Computed values

Within hybrid DFT (HSE06), Cs2AgBiCl6 double perovskite (Fm-3m) (-1.6% biaxial strain in the (001) plane) is found to have a computed E_gap of 2.7 eV. In the lab, unstrained Cs2AgBiCl6 (Fm-3m) shows a band gap of 2.8 eV (indirect).
Within DFT-PBEsol, LaGaSi (Pmmm, #47) is found to have a computed E_gap of 0.0 eV.
NbVW (P3m1, #156) was studied in DFT-PBEsol, where its computed E_gap equals 0.0 eV.
ordered In0.5Ga2.5BSb4 (R3m, #160) (uniaxial ε_[11-20] = -3%, ε_⊥ = 0) was studied in hybrid DFT (HSE06), where its computed E_gap equals 0.0 eV.
Within DD-r2SCANH, BaZnO2 (P3121, #152) is found to have a computed E_gap of 5.0 eV.
Within HSE06+D3(BJ), TaHfSe4 (P2/m, #10) is found to have a computed E_gap of 0.0 eV.
Pb3Zn2S3Te2 (R3m, #160) (keeping the Pb3Cd2S3Te2 lattice) was studied in HSE03+SOC (remark: doubtful: the cells may differ in a second way, such as a distortion that only some of them made, so their differences needn't come from the stated change), where its computed E_gap equals 0.3 eV.
NbVS5 (P21/m) was studied in HSE06+D3(BJ), where its computed E_gap equals 0.6 eV.
PdFeOTe (P4/nmm, #129) (under 4.5 GPa pressure) was studied in N12-SX, where its computed E_gap equals 0.0 eV.
TiS (Cmcm) was studied in BEEF-vdW, where its computed E_gap equals 0.0 eV.
Ti2TaGe2Si4 (C222, #21) was studied in HSEsol, where its computed E_gap equals 0.0 eV.
Rb2Pt (Fm-3m, #225) was studied in hybrid DFT (HSE06), where its computed E_gap equals 2.4 eV.
LaBiFeAlO6 (R3, #146) was studied in hybrid DFT (HSE06) (remark: not the ground state), where its computed E_gap equals 3.1 eV.
LiIrTe2 (R-3m, #166) was studied in hybrid DFT (HSE06), where its computed E_gap equals 1.0 eV.
Sc3InO6 (P-3m1, #164) was studied in GW (G0W0 from HSE06), where its computed E_gap equals 4.8 eV.
In4NPAs2 (R3m, #160) was studied in optB88-vdW, where its computed E_gap equals 0.0 eV.
Within HSE06+D3(BJ), Ti4SnGeAs2Te4 (I-42m) (at 6 GPa) is found to have a computed E_gap of 0.0 eV.
Bi2O2S (Fmmm, #69) was studied in LAK, where its computed E_gap equals 1.4 eV.
ordered In0.5Ga0.25Al0.25N (Pm, #6) was studied in PBEsol+D3(BJ), where its computed E_gap equals 0.6 eV.
Within RS-DDH, KLaSn2O6 (Imm2, #44) is found to have a computed E_gap of 3.8 eV.
Within SG4, InAlS2 (I4/mcm) is found to have a computed E_gap of 0.0 eV.
Within optB86b-vdW, ordered Ta0.25Nb0.75NO (Cm, #8) is found to have a computed E_gap of 1.7 eV.
Within LDA (VWN), h-BN (P63/mmc, #194) (+1% strain applied along the [11-20] axis) is found to have a computed E_gap of 3.9 eV. In the lab, unstrained BN (hexagonal, P63/mmc) shows a band gap of 6.4 eV (approximate).
ordered Sc2TiMg0.5Zn0.5N (I4/mmm, #139) was studied in DFT (LDA), where its computed E_gap equals 0.0 eV.